Calculated properties

Q: What does PBEsol give for Al at the Σ7(321)[-111] symmetric tilt GB in fcc Cu (with 1.05 solute atoms per square nanometre) (remark: the same calculation in r2SCAN missed its lab check)?
A: The lowest segregation energy E_seg,min with respect to the most stable solute site in bulk Cu (negative if bound) is -0.18 eV.